Computed values

| Formula | Symmetry | System | Method | Remark | ²⁵Mg principal hyperfine coupling constant of smallest magnitude [MHz] | Intermediate-magnitude principal value of the ²⁵Mg hyperfine tensor [MHz] | ²⁵Mg principal hyperfine coupling constant of largest magnitude [MHz] |
|---|---|---|---|---|---|---|---|
| MgO | Fm3̄m | Li–Li defect pair (LiMg–LiMg), charge 0, spin 1, about D2h symmetry, nucleus: Mg with 6 O at 2.07 to 2.12 Å, 2.12 Å from the atom with the most spin, mean of 4 alike | HSE06 | HSE06, which gave the structure, may spread the hole too far; the isotropic part lacks core polarization | 0.97 | 1.26 | 1.34 |